First-principles data

HSE06 hybrid DFT gives electrons in TlNdS2 (R-3m) a highest power factor normalised by the relaxation time at room temperature of 24 ×10¹⁰ W/(m K² s), a highest power factor normalised by the relaxation time at 600 K of 55 ×10¹⁰ W/(m K² s) and a highest power factor normalised by the relaxation time at 900 K of 86 ×10¹⁰ W/(m K² s). r2SCAN+U + spin-orbit coupling predicts that hole-type charge carriers in beta-cobalt(III) oxyhydroxide has a highest power factor normalised by the relaxation time at room temperature of 24 ×10¹⁰ W/(m K² s), a highest power factor normalised by the relaxation time at 600 K of 45 ×10¹⁰ W/(m K² s) and a highest power factor normalised by the relaxation time at 900 K of 62 ×10¹⁰ W/(m K² s). HSE06 + spin-orbit coupling predicts that hole-type charge carriers in lead sulphide (No. 62) has a highest power factor normalised by the relaxation time at room temperature of 13 ×10¹⁰ W/(m K² s), a highest power factor normalised by the relaxation time at 600 K of 41 ×10¹⁰ W/(m K² s) and a highest power factor normalised by the relaxation time at 900 K of 77 ×10¹⁰ W/(m K² s). r2SCAN + spin-orbit coupling gives conduction-band electrons in tungsten dioxydifluoride (No. 63) a highest power factor normalised by the relaxation time at room temperature of 13 ×10¹⁰ W/(m K² s), a highest power factor normalised by the relaxation time at 600 K of 24 ×10¹⁰ W/(m K² s) and a highest power factor normalised by the relaxation time at 900 K of 35 ×10¹⁰ W/(m K² s). HSE06 + spin-orbit coupling predicts that conduction-band electrons in SnZrO4 (No. 88) has a highest power factor normalised by the relaxation time at room temperature with a Seebeck coefficient of magnitude no less than 100 microvolts per K of 2.9 ×10¹⁰ W/(m K² s), a highest power factor normalised by the relaxation time at 600 K with a Seebeck coefficient of magnitude no less than 100 microvolts per K of 7.8 ×10¹⁰ W/(m K² s) and a highest power factor normalised by the relaxation time at 900 K with a Seebeck coefficient of magnitude no less than 100 microvolts per K of 20 ×10¹⁰ W/(m K² s). HSE06 + spin-orbit coupling predicts that electrons in SrSnSe2 (Cm) has a highest power factor normalised by the relaxation time at 600 K with a Seebeck coefficient of magnitude no less than 100 microvolts per K of 14 ×10¹⁰ W/(m K² s) and a highest power factor normalised by the relaxation time at 900 K with a Seebeck coefficient of magnitude no less than 100 microvolts per K of 33 ×10¹⁰ W/(m K² s). r2SCAN + spin-orbit coupling predicts that conduction-band electrons in BiAg5Se4 (No. 71) (remark: The undoped crystal's own electrons and holes change the coefficient by 10 μV/K or more up to 10¹⁹ per cm³ at 300 K, up to 10²⁰ at 600 K and up to 10²⁰ at 900 K, and the second set's often at heavier doping and lower temperature too. Those values hang on the gap, and on giving electrons and holes the same relaxation time. r2SCAN usually makes a gap too narrow. HSE06 gives these bands a gap of 0.43 eV) has a highest power factor normalised by the relaxation time at room temperature of 14 ×10¹⁰ W/(m K² s), a highest power factor normalised by the relaxation time at 600 K of 36 ×10¹⁰ W/(m K² s) and a highest power factor normalised by the relaxation time at 900 K of 51 ×10¹⁰ W/(m K² s). r2SCAN + spin-orbit coupling gives conduction-band electrons in AlLi5S4 (No. 11) a highest power factor normalised by the relaxation time at room temperature with a Seebeck coefficient of magnitude no less than 100 microvolts per K of 6.1 ×10¹⁰ W/(m K² s). HSE06 + spin-orbit coupling predicts that hole-type charge carriers in Zn2HgSe3 (No. 9) has a highest power factor normalised by the relaxation time at room temperature with a Seebeck coefficient of magnitude no less than 100 microvolts per K of 6.5 ×10¹⁰ W/(m K² s) and a highest power factor normalised by the relaxation time at 600 K with a Seebeck coefficient of magnitude no less than 100 microvolts per K of 22 ×10¹⁰ W/(m K² s). HSE06 + spin-orbit coupling gives holes in Cu3NbTe3Se (R3m) a highest power factor normalised by the relaxation time at room temperature with a Seebeck coefficient of magnitude no less than 100 microvolts per K of 2.5 ×10¹⁰ W/(m K² s) and a highest power factor normalised by the relaxation time at 600 K with a Seebeck coefficient of magnitude no less than 100 microvolts per K of 9.3 ×10¹⁰ W/(m K² s). r2SCAN + spin-orbit coupling predicts that hole-type charge carriers in potassium hexafluoroaurate(V) (No. 166) (remark: The holes are so heavy that they may hop rather than move in bands, which the calculation assumes) has a highest power factor normalised by the relaxation time at room temperature of 7.4 ×10¹⁰ W/(m K² s), a highest power factor normalised by the relaxation time at 600 K of 5.0 ×10¹⁰ W/(m K² s) and a highest power factor normalised by the relaxation time at 900 K of 3.8 ×10¹⁰ W/(m K² s). HSE06 + spin-orbit coupling predicts that hole-type charge carriers in LuRbS2 (No. 166) has a highest power factor normalised by the relaxation time at room temperature of 6.7 ×10¹⁰ W/(m K² s), a highest power factor normalised by the relaxation time at 600 K of 19 ×10¹⁰ W/(m K² s) and a highest power factor normalised by the relaxation time at 900 K of 34 ×10¹⁰ W/(m K² s). r2SCAN + spin-orbit coupling predicts that holes in Zn2InO2(PO4) (C2/c) has a highest power factor normalised by the relaxation time at room temperature of 17 ×10¹⁰ W/(m K² s), a highest power factor normalised by the relaxation time at 600 K of 26 ×10¹⁰ W/(m K² s) and a highest power factor normalised by the relaxation time at 900 K of 29 ×10¹⁰ W/(m K² s). r2SCAN + spin-orbit coupling predicts that conduction-band electrons in Ag2Y2TeSe3 (No. 8) has a highest power factor normalised by the relaxation time at room temperature of 6.5 ×10¹⁰ W/(m K² s), a highest power factor normalised by the relaxation time at 600 K of 23 ×10¹⁰ W/(m K² s) and a highest power factor normalised by the relaxation time at 900 K of 44 ×10¹⁰ W/(m K² s). r2SCAN + spin-orbit coupling gives hole-type charge carriers in cubic double perovskite strontium zinc tungstate a highest power factor normalised by the relaxation time at room temperature of 49 ×10¹⁰ W/(m K² s), a highest power factor normalised by the relaxation time at 600 K of 98 ×10¹⁰ W/(m K² s) and a highest power factor normalised by the relaxation time at 900 K of 120 ×10¹⁰ W/(m K² s). r2SCAN + spin-orbit coupling gives conduction-band electrons in AgGeNbO5 (No. 15) a highest power factor normalised by the relaxation time at room temperature with a Seebeck coefficient of magnitude no less than 100 microvolts per K of 8.5 ×10¹⁰ W/(m K² s).